Crystal	System	Functional	Remark	Transition level below conduction band (+1/-1) [eV]
Cl_O in a-InGaZnO4	O site originally coordinated by Ga (1.92 Å) and three Zn (1.94, 1.99 and 2.06 Å)	r2SCAN	a learned potential made the glass; not checked against measurements; one site in one model; in a larger cell the conduction band may take its electrons	-1.32